Simulation summary

compound	case	method	remark	C_Q(¹⁷O) [MHz]
InGaZnO4 quenched into the amorphous state at 3 K ps⁻¹	O atom (bonded to 1 In, 1 Ga and 1 Zn; 3.44 Å from the defect) at interstitial H (charge -1; as a hydroxyl; nearest metals Ga at 2.4 Å, In at 2.5 Å, In at 2.8 Å, In at 3.2 Å and Zn at 3.3 Å)	HSE06 on r²SCAN geometries	such values missed their lab check; a learned potential made the glass; it may ionize in a larger cell; metals trap two of the electrons, and in HSE06 such forms are almost never as stable as charge +1; includes a lasting rearrangement of the glass; the sign means little, as η is near 1	4.98